Simulation summary

Task: estimate the r²SCAN+rVV10 result for HBr adsorbed on Si(111), with one H on each top Si atom (coverage 0.87 per nm², intact).
Answer: E_def(surface) 0.00 eV, molecular deformation energy on adsorption 0.00 eV, interaction energy between the deformed adsorbate and the deformed surface -0.13 eV, E_ads,nl (nonlocal dispersion part of the adsorption energy) -0.08 eV, ΔZPVE upon adsorption 0.02 eV and maximum harmonic frequency of the adsorbate 2516 cm⁻¹